DFT results

buckled-dimer Si0.5Ge0.5(100)p(2×2) surface without adsorbates, O atom (bonded to C) of intact adsorbed CO2, adsorption density 0.82 nm⁻² | PBEsol ΔSCF on r2SCAN+rVV10 geometries (remark: one random arrangement of the alloy; less sure, as electrons probably drifted into a level that the hole pulls down) | core-level O 1s binding energy (from the vacuum level of the adsorbate-free surface, calibrated to one measured line) 536.13 eV
hydroxylated wurtzite ZnO(10-10) with 3.0 terminal OH, 3.0 bridging OH and 3.0 H2O per nm², surface O atom (bonded to H, and to Mo of the adsorbate; donating an H bond to O; 2.3 Å above the adsorbate-free surface's top heavy atom) beside reacted MoO2Cl2 (split into ClHMoO3 (with OH from the slab, with no bond to the surface) and Cl (on Zn)), adsorption density 0.75 nm⁻² | PBEsol ΔSCF on r2SCAN+rVV10 geometries (remark: its lab check passed, but had no case like this; other products may be lower; less sure, as electrons probably drifted into a level that the hole pulls down) | core-level O 1s binding energy (from the vacuum level of the adsorbate-free surface, calibrated to one measured line) 536.65 eV | core-level O 1s binding-energy shift (relative to the substrate's own line) 1.60 eV
HfO2(001) (monoclinic, clean surface), surface O atom (bonded to 2 Hf, and to Al of the adsorbate; 0.1 Å below the adsorbate-free surface's top heavy atom; one of 2 alike) beside intact adsorbed AlCl3, adsorption density 0.95 nm⁻² | r2SCAN ΔSCF on r2SCAN+rVV10 geometries (remark: its lab check passed, but had no case like this; the surface is metastable, as it has a lower form; at best metastable, as a reacted form is lower) | core-level O 1s binding energy (from the vacuum level of the adsorbate-free surface, calibrated to one measured line) 535.84 eV | core-level O 1s binding-energy shift (relative to the substrate's own line) -0.21 eV | initial-state part of the O 1s shift (relative to the substrate's own line) -0.40 eV | final-state (screening) part of the O 1s shift (relative to the substrate's own line) 0.19 eV
monoclinic ZrO2(-111) hydroxylated to 4.5 bridged OH groups/nm², surface O atom (bonded to 3 Zr, and to Si of the adsorbate; 1.1 Å below the adsorbate-free surface's top heavy atom) beside intact adsorbed SiH2(NEt2)2, adsorption density 0.75 nm⁻² | r2SCAN ΔSCF on r2SCAN+rVV10 geometries (remark: its lab check passed, but had no case like this; a bond of the surface opens) | core-level O 1s binding energy (from the vacuum level of the adsorbate-free surface, calibrated to one measured line) 535.26 eV | core-level O 1s binding-energy shift (relative to the substrate's own line) 0.60 eV | initial-state part of the O 1s shift (relative to the substrate's own line) 0.28 eV | final-state (screening) part of the O 1s shift (relative to the substrate's own line) 0.32 eV
Ir(111) with one fcc-bound O atom per four top-layer Ir atoms (2×2 periodicity), O atom (in C4CrO4; bonded to C; one of 3 alike) of reacted Cr(CO)6 (split into C4CrO4 (on Ir), CO2 (with O from the slab, with no bond to the surface) and CO (on Ir)), adsorption density 0.98 nm⁻² | PBEsol ΔSCF on r2SCAN+rVV10 geometries (remark: its lab check passed, but had no case like this; other products may be lower) | core-level O 1s binding energy (from the Fermi level, calibrated to one measured line) 532.06 eV
hydroxylated anatase TiO2(001), with 4.7 terminal OH per nm², surface O atom (bonded to 2 Ti, and to Ti of the adsorbate; 1.0 Å below the adsorbate-free surface's top heavy atom) beside the adsorbed product of the step O-Ti(OMe)3* + H2O → O-Ti(OH)(OMe)2* + MeOH (earlier: Ti(OMe)4 monomer binds at O-H and loses OMe as MeOH), coverage 0.78 per nm² | PBEsol ΔSCF on r2SCAN+rVV10 geometries (remark: its lab check passed, but had no case like this; the real surface's full reconstruction is left out; the product may have lower forms) | core-level O 1s binding energy (from the vacuum level of the adsorbate-free surface, calibrated to one measured line) 535.35 eV | core-level O 1s binding-energy shift (relative to the substrate's own line) -0.34 eV
amorphous SiO2 slab with 2.1 –OSiMe3/nm² and 2.1 OH/nm² on its surface, O atom (in C5H10O2; bonded to H and C; donating an H bond to O) of reacted tBuCOOH (turned into C6H13O2 (with CH3 from the slab, on Si)), adsorption density 0.69 nm⁻² | PBEsol ΔSCF on r2SCAN+rVV10 geometries (remark: its lab check passed, but had no case like this; one small patch, and a learned potential made the glass; the surface is metastable, as it has a lower form; other products may be lower) | core-level O 1s binding energy (from the vacuum level of the adsorbate-free surface, calibrated to one measured line) 537.09 eV | core-level O 1s binding-energy shift (relative to the substrate's own line) -0.46 eV
clean (111) surface of copper, O atom (bonded to C; O-C 1.14 Å) of intact adsorbed Ni(CO)4, adsorption density 1.14 nm⁻² | PBEsol ΔSCF on r2SCAN+rVV10 geometries (remark: its lab check passed, but had no case like this; a charge-transfer final state, so the main line may lie higher) | core-level O 1s binding energy (from the Fermi level, calibrated to one measured line) 533.47 eV